{"formula": "C6H2Cl2O4", "sg": "P2_1/c", "case": "-2% biaxial strain in the (001) plane", "xc": "rVV10", "electron effective mass [m0]": 2.69}
{"formula": "S2 W1", "sg": "P-6m2", "xc": "r²SCAN+D3(BJ)", "electron effective mass [m0]": 0.64}
{"formula": "Cd3 Hg1 S4", "sg": "Amm2", "case": "+1.5% biaxial strain in the (010) plane", "xc": "DFT (r2SCAN)", "electron effective mass [m0]": 0.13}
{"formula": "wurtzite LiBr", "sg": "P6_3mc", "xc": "DFT (r2SCAN)", "electron effective mass [m0]": 0.41}
{"formula": "As2 Bi1 Ca4 Mg2 Sb1", "sg": "Cm", "case": "+0.5% uniaxial strain along [001]", "xc": "DFT (r2SCAN)", "electron effective mass [m0]": 0.34}
{"formula": "RbICl2", "sg": "P63/mmc", "xc": "HSE12", "electron effective mass [m0]": 0.88}
{"formula": "AgCd2GaS4", "sg": "Pmn21", "xc": "DFT (PBEsol)", "electron effective mass [m0]": 0.12}
{"formula": "Ba6 Bi2 K3 O3 Sb1", "sg": "C2/m", "xc": "DFT (r2SCAN)", "electron effective mass [m0]": 0.16}
{"formula": "Br5 Ga2 I1 K2", "sg": "P1", "xc": "DFT (r2SCAN)", "remark": "doubtful", "electron effective mass [m0]": 0.53}
{"formula": "Ga2TeSe", "sg": "P-6m2", "xc": "rev-vdW-DF2", "remark": "doubtful: the gap is so narrow that the bands may be inverted", "electron effective mass [m0]": 0.08}
{"formula": "Mg1 O2 Zn1", "sg": "C2/m", "case": "+3% biaxial strain in the (001) plane, other dimensions held", "xc": "DFT (r2SCAN)", "electron effective mass [m0]": 0.28}
{"formula": "1T-PtS2", "xc": "HSE06+D3", "electron effective mass [m0]": 0.32}